{"compound": "Ga3Al3As2Sb4", "space_group": "P3m1", "method": "DFT-r2SCAN", "B0 [GPa]": 58}
{"compound": "InGeTe₂", "space_group": "P4/mmm", "method": "DFT-r2SCAN", "density of states N(E) averaged over approximately EF ± 0.4 eV [states/eV per atom]": 0.392, "energy difference ΔE with respect to the R3̄m ordered configuration [meV atom⁻¹]": 11.17}
{"compound": "Hg2SnSiAs4", "space_group": "Ama2", "method": "DFT-PBEsol", "atomic volume [A^3/atom]": 26.5}
{"compound": "ordered RbO₄I₀.₅Br₀.₅", "space_group": "I4̄m2", "method": "DFT-PBEsol", "atomic volume [A^3/atom]": 19.2}